cubic ZrCoSn (F-43m, No. 216) | r²SCAN | magnetic moment per atom: 0.00 μB/atom
orthorhombic Ca2Ir2Al (Immm, No. 71) | r²SCAN | magnetic moment per atom: 0.00 μB/atom
tetragonal Ti12Co14Al33 (P4/mmm, No. 123) | r²SCAN | magnetic moment per atom: 0.00 μB/atom
rhombohedral K2ScSb3Se4 (R-3m, No. 166) | r2SCAN+rVV10 | magnetic moment per atom: 0.00 μB/atom
orthorhombic TiFeSb (Pnma, No. 62) | r²SCAN | magnetic moment per atom: 0.00 μB/atom
Lu2Co3Ga (P63/mmc) | r²SCAN | magnetic moment per atom: 0.64 μB/atom
alpha-TeO2 | r²SCAN | magnetic moment per atom: 0.00 μB/atom
triclinic AlMoSb11As11Te36 (P1, No. 1) | r2SCAN+rVV10 | magnetic moment per atom: 0.00 μB/atom
rhombohedral Cu3AsS4 (R3m, No. 160) | r²SCAN (remark: the magnetic order is undecided) | magnetic moment per atom: 0.10 μB/atom
tetragonal TlInP2 (I-42d, No. 122) | r2SCAN+rVV10 | magnetic moment per atom: 0.00 μB/atom
orthorhombic Na5TlO4 (Pbca, No. 61) | r²SCAN | magnetic moment per atom: 0.00 μB/atom
CuTcO4 (Fd-3m) | r2SCAN+U+rVV10 | magnetic moment per atom: 0.00 μB/atom
trigonal Ga12BiAs11 (P3m1, No. 156) | r²SCAN | magnetic moment per atom: 0.00 μB/atom
dehydroxylated pyrophyllite (Al2Si4O11) | r2SCAN+U+rVV10 | magnetic moment per atom: 0.00 μB/atom
In14Ge6SeS28 (P-1) | r²SCAN | magnetic moment per atom: 0.00 μB/atom
orthorhombic BaCu2VO5 (P212121, No. 19) | r²SCAN | magnetic moment per atom: 0.00 μB/atom
tetragonal Hf2In4Sn (P4/mbm, No. 127) | PBEsol | magnetic moment per atom: 0.00 μB/atom
rhombohedral Cu6MnSb6SiF42 (R-3, No. 148) | r²SCAN (remark: the magnetic order is undecided) | magnetic moment per atom: 0.09 μB/atom
KTa5Ru4Se2 (P4/mmm) | r2SCAN+rVV10 (remark: the magnetic order is undecided) | magnetic moment per atom: 0.02 μB/atom
monoclinic Mg2NiZn2Ge (C2/m, No. 12) | HSE06 | magnetic moment per atom: 0.00 μB/atom
trigonal La2Al3Si3 (P3m1, No. 156) | r²SCAN | magnetic moment per atom: 0.00 μB/atom
monoclinic Bi4MgS7 (Cm, No. 8) | r2SCAN+rVV10 | magnetic moment per atom: 0.00 μB/atom
cubic Ba16LaBi8In7O48 (Fm-3m, No. 225) | r2SCANh | magnetic moment per atom: 0.00 μB/atom
Sc2CuSi (Pmc21) | r²SCAN | magnetic moment per atom: 0.00 μB/atom
trigonal Ta9In3N4 (P-31m, No. 162) | r²SCAN | magnetic moment per atom: 0.00 μB/atom
trigonal K2Pt7In2Sn6 (P-3m1, No. 164) | r2SCAN+rVV10 | magnetic moment per atom: 0.00 μB/atom
triclinic LiGdHg22Cd8S32 (P1, No. 1) | r2SCAN+rVV10 (remark: the magnetic order is undecided) | magnetic moment per atom: 0.11 μB/atom
orthorhombic VTcSi4 (Cmmm, No. 65) | r²SCAN | magnetic moment per atom: 0.00 μB/atom
tetragonal RbRh2HgSn5 (I4/mcm, No. 140) | r²SCAN | magnetic moment per atom: 0.00 μB/atom
chalcopyrite-type CuInTe2 | HSE06+D3 | magnetic moment per atom: 0.00 μB/atom
monoclinic LiAgSiS3 (P21/c, No. 14) | r2SCAN+rVV10 | magnetic moment per atom: 0.00 μB/atom
In2O3 (Pbca) | r2SCAN+rVV10 | magnetic moment per atom: 0.00 μB/atom